The (110) surface of Co2Ag (space group I4/mmm) (9.4 Å film) was studied in DFT (PBEsol), where its magnetic moment equals 1.12 μB/atom. Within DFT (PBEsol), WGeSi (space group I4mm) (remark: without LO-TO splitting) is found to have an ω_max(Γ) of 372 cm^-1. the ordered Ta₀.₅Nb₀.₅N (11-20) surface (space group P-6m2, #187) (10.3 Å thick) was studied in DFT (PBEsol), where its total DOS at the Fermi energy equals 0.259 states/eV per atom. B6AsN5 (space group P31m) was studied in DFT (PBEsol), where its hole effective mass m_h* harmonically averaged over directions equals 0.663 m0, its isotropic shear modulus μ (Hill approximation) equals 282.2 GPa, its polycrystalline Young's modulus (Hill) equals 647.1 GPa, its maximum zone-centre phonon frequency ω_max of the modelled cell equals 1025 cm^-1, its formation energy referenced to the P63mc phases of BAs and BN equals 416.6 meV per atom and its Poisson's ratio (Voigt–Reuss–Hill average) equals 0.147.